PBE+D3(BJ) run on Pt3S2Se4 (space group P3m1, trigonal), Sb_S defect (site 2 of 2), 1 in 8 (remark: doubtful: the average over energy may be far from the value at the Fermi level itself, and can even change the other way) finished: near-Fermi-level density of states (DOS, window half-width ≈ 0.4 eV) = 0.243 states/eV per atom
r²SCAN run on TiSb2 (space group I4/mcm), neutral H interstitial, 24-atom cell finished: near-Fermi-level density of states (DOS, window half-width ≈ 0.4 eV) = 0.377 states/eV per atom
LDA run on diamond-cubic Ge (space group Fd-3m), N substituting for Ge, 1 in 32 finished: near-Fermi-level density of states (DOS, window half-width ≈ 0.4 eV) = 0.107 states/eV per atom
PBE run on WSiC2 (space group P63mc, hexagonal) finished: near-Fermi-level density of states (DOS, window half-width ≈ 0.4 eV) = 0.449 states/eV per atom
PBEsol run on Hf2CoNi3Si4 (space group Cm, monoclinic) finished: near-Fermi-level density of states (DOS, window half-width ≈ 0.4 eV) = 0.616 states/eV per atom
PBE run on Ti2Zr3Al (space group R32, rhombohedral) finished: near-Fermi-level density of states (DOS, window half-width ≈ 0.4 eV) = 1.183 states/eV per atom
PBE run on Li3Ga2 (space group R-3m), Cu substituting for Ga, 1 in 14 finished: near-Fermi-level density of states (DOS, window half-width ≈ 0.4 eV) = 0.205 states/eV per atom
rSCAN run on Mo3Ir (space group Pm-3n, cubic) finished: near-Fermi-level density of states (DOS, window half-width ≈ 0.4 eV) = 1.084 states/eV per atom
LDA (VWN) run on Ni2P (space group P-62m) finished: near-Fermi-level density of states (DOS, window half-width ≈ 0.4 eV) = 0.558 states/eV per atom
PBE+D3(BJ) run on Ga2AsBi (space group R3m), Sn substituting for As, 1 in 13 finished: near-Fermi-level density of states (DOS, window half-width ≈ 0.4 eV) = 0.118 states/eV per atom
PBEsol run on L10 PdPt finished: near-Fermi-level density of states (DOS, window half-width ≈ 0.4 eV) = 1.518 states/eV per atom, ΔH_mix from the Fm-3m end members Pd and Pt = -32.79 meV/atom
PBEsol run on Co3Pt2Ni3 (space group P-4m2, tetragonal), Cu_Ni defect (next to 4 Co, 4 Ni and 4 Pt), under +0.8% of biaxial strain in the (001) plane, 16.7% Cu finished: near-Fermi-level density of states (DOS, window half-width ≈ 0.4 eV) = 1.193 states/eV per atom, spin polarization around the Fermi energy = -50.31 %, M_tot per cell = 14.56 μB, maximum local spin moment = 1.757 μB
r²SCAN run on Zr2SSe2Te (space group P3m1, trigonal) finished: near-Fermi-level density of states (DOS, window half-width ≈ 0.4 eV) = 0.320 states/eV per atom
r2SCAN+rVV10 run on Pt4SSe7 (space group Pm), Fe substituting for Pt (site 3 of 3), 1 in 8 finished: near-Fermi-level density of states (DOS, window half-width ≈ 0.4 eV) = 0.315 states/eV per atom
PBEsol run on Hf2Ti3N5 (space group Immm, orthorhombic) finished: near-Fermi-level density of states (DOS, window half-width ≈ 0.4 eV) = 0.382 states/eV per atom
PBEsol run on WVC2 (space group Pmm2, orthorhombic), B_C defect (next to 4 V and 2 W), 6.25% B finished: near-Fermi-level density of states (DOS, window half-width ≈ 0.4 eV) = 0.686 states/eV per atom
PBEsol run on AuAl (space group P21/m), (010) surface, 5.2 Å film finished: near-Fermi-level density of states (DOS, window half-width ≈ 0.4 eV) = 0.316 states/eV per atom
r²SCAN run on NbSnS4 (space group P-3m1) finished: near-Fermi-level density of states (DOS, window half-width ≈ 0.4 eV) = 0.313 states/eV per atom
PBEsol+D3(BJ) run on In2Sb2SeTe5 (space group Cm, monoclinic), Bi_Te defect (site 4 of 5), 20% Bi finished: near-Fermi-level density of states (DOS, window half-width ≈ 0.4 eV) = 0.370 states/eV per atom
PBE run on TiNbRu4Al2 (space group R-3m), Ge substituting for Al, 1 in 8 (remark: doubtful) finished: near-Fermi-level density of states (DOS, window half-width ≈ 0.4 eV) = 0.375 states/eV per atom
LDA run on ZrTiSe2Te2, I_Se defect (next to 2 Ti and 1 Zr) in a sheet, 12.5% I (remark: doubtful) finished: near-Fermi-level density of states (DOS, window half-width ≈ 0.4 eV) = 0.395 states/eV per atom
vdW-DF-cx run on Ti3NbN4 (space group Cmmm, orthorhombic), C_N defect (next to 1 Nb and 5 Ti), 25% C finished: near-Fermi-level density of states (DOS, window half-width ≈ 0.4 eV) = 0.364 states/eV per atom
PBEsol run on Cu2NiO4 (space group Imma, orthorhombic) finished: near-Fermi-level density of states (DOS, window half-width ≈ 0.4 eV) = 0.672 states/eV per atom
LDA run on WMo3N4 (space group P-6m2, hexagonal), neutral Va_Mo defect (site 2 of 2), 32-atom cell finished: near-Fermi-level density of states (DOS, window half-width ≈ 0.4 eV) = 0.378 states/eV per atom